Calculated properties

| Compound | Symmetry | System | Functional | Remark | Result |
|---|---|---|---|---|---|
| Ta2NbMo3 | I4/mmm, tetragonal | I4/mmm ordering, 56% unlike pairs | r²SCAN | - | mean atomic volume 16.7 Å3/atom |
| Cu6GaSb | Pmm2, orthorhombic | +6.75% shear, axes [001] and [100] | r²SCAN | - | average nearest-neighbour interatomic distance 2.542 Å; shortest bond length from Sb to its first coordination sphere 2.633 Å; longest center-to-vertex distance in the Sb coordination polyhedron 2.812 Å |
| ordered NiTe0.5Se1.5 | Pm, monoclinic | - | r²SCAN+D3(BJ) | - | crystal density 7.032 g/cm3; average nearest-neighbour interatomic distance 2.407 Å |
| Mg3CrN4 | C2/m, monoclinic | - | HSE | - | crystal density 3.265 g/cm3; average nearest-neighbour interatomic distance 1.850 Å; unit-cell parameter a 9.213 Å; b lattice parameter 6.960 Å; cell parameter along the c axis 5.745 Å; angle between the a and c axes of the conventional cell 92.02 deg |
| Fe3Sn2Ge | P6/mmm, hexagonal | parallel spins | r²SCAN | doubtful | spin polarization ratio near the Fermi energy 6.41 % |
| Zr3Co2PdAl3 | P-62m | - | PET-OMat-S (machine-learned potential) | - | single-crystal elastic constant C44 88.75 GPa; ν_H 0.299; longitudinal wave speed c_L in a polycrystal 5.789 km s⁻¹; transverse acoustic velocity v_T in polycrystalline form 3.099 km s⁻¹; Debye temperature derived from elastic moduli 404.8 K |
| Co5Al4 | I4/mmm, tetragonal | - | mBEEF | doubtful | DOS near E_F (about ±0.2 eV) 0.502 states/eV per atom; spin polarization ratio near the Fermi energy -20.75 %; maximum atom-resolved spin moment 1.268 μB |
| MoCr4Mg | F-43m, cubic | - | HSE | - | E_f 0.93 eV/atom |
| SmNaO2 | R-3m, rhombohedral | cell parameters taken from SmCuO2 | GGA-PBEsol | - | magnetic moment 1.25 μ_B/atom |
| Au2ClF3 | C2, monoclinic | - | rVV10 | - | bulk modulus K 37 GPa |
| Pt4Cu3 | I4/mmm, tetragonal | - | PET-MAD-S 1.6 (machine-learned potential) | without LO-TO splitting | ω_max(Γ) 239 1/cm |
| LiZrPdIn | P4/nmm, tetragonal | - | GGA-PBEsol | - | lowest zone-centre optic mode frequency (negative when imaginary) 45.86 1/cm |
| Mn2MoN | R3m, rhombohedral | - | N12 | - | E_f -0.11 eV/atom |
| SrMgPd2Cd | I-4m2, tetragonal | - | r²SCAN | - | DOS near E_F (about ±0.2 eV) 0.362 states/eV per atom |
| Ga4Al2PSb5 | R3, rhombohedral | - | HSE | - | calculated E_g^dir 0.677 eV |
| Cu5PdNi2 | I4/mmm, tetragonal | - | GGA-PBEsol | - | bulk modulus K 188 GPa |
| K2SBr3Cl3 | Fmm2, orthorhombic | - | GGA-PBEsol | - | mean atomic volume 27.3 Å3/atom |
| Mg2Zn3Se3Te2 | R3m, rhombohedral | - | r²SCAN | - | mean atomic volume 26.6 Å3/atom |
| Mn5Te4 | I4/m | no spin | GAM | doubtful: it includes the strain energy of another functional's geometry | energy referenced to the solution from a ferromagnetic initial guess 1254 meV per Mn atom |
| Cu3BiS4 | P-43m | - | MACE-MPA-0 (machine-learned potential) | - | E_f -0.22 eV/atom |
| Ti3VTe6 | R-3, rhombohedral | - | GGA-PBEsol | - | DOS near E_F (about ±0.2 eV) 0.722 states/eV per atom; spin polarization ratio near the Fermi energy 9.29 %; maximum atom-resolved spin moment 1.682 μB |
| KLaTi2O6 | Fm-3m, cubic | - | LDA+U | - | bulk modulus K 204 GPa |
| AuSbS2 | Pnma | - | MACE-MPA-0+D3(BJ) (machine-learned potential) | - | E_f -0.12 eV/atom |
| Sn3P4 | P-43m, cubic | cell parameters taken from Ge3P4 | PET-OMat-S (machine-learned potential) | - | bulk modulus K 81 GPa |
| CaSnAs2O8 | C2/m | - | GGA-PBEsol | - | conduction-band effective mass 0.43 m0 |
| MgLa2SiSe6 | R-3, rhombohedral | - | SevenNet-0 (machine-learned potential) | without LO-TO splitting | ω_max(Γ) 258 1/cm |
| InGaAl4Se6 | Cm, monoclinic | +1.12% shear, axes [010] and [001] | BLYP+D3 | - | calculated band gap 1.82 eV |
| InBP2 | P3m1, trigonal | +0.75% equibiaxial strain in (0001) | r²SCAN | - | DOS near E_F (about ±0.2 eV) 0.083 states/eV per atom; E(ε) − E(0) 0.919 meV per atom; mean biaxial stress (tension positive) 1.279 GPa |
| Cu7Cd | Fm-3m, cubic | - | LDA | - | mean atomic volume 12.0 Å3/atom |
| InAl5As4P2 | P3m1, trigonal | P = 4 GPa | HSE | - | unit-cell parameter a 3.944 Å; cell parameter along the c axis 19.46 Å; crystal density 3.873 g/cm3; average nearest-neighbour interatomic distance 2.396 Å; shortest bond length from As to its first coordination sphere 2.415 Å; longest center-to-vertex distance in the As coordination polyhedron 2.590 Å |
| TiV3SSe7 | Pm, monoclinic | cell parameters taken from TiMo3SSe7 | rev-vdW-DF2 | - | calculated band gap 0.00 eV |
| Cd3SnSe4 | I-42m, tetragonal | - | r²SCAN | - | mean atomic volume 31.1 Å3/atom |